Crystal & System & Theory & Cr–oxo bond length (avg.) [Å] & Average Cr–OH bond length [Å] & Mean H-bond count with outer waters (solute as donor) & Average hydrogen-bond number ⟨N$_{HB}$⟩ (donor: outer waters, acceptor: solute) \\
\hline
aqueous [CrO3(OH)]⁻ & tetrahedral, singlet & B3LYP-D4/C-PCM with 12 explicit outer waters & 1.611 & 1.751 & 1 & 6 \\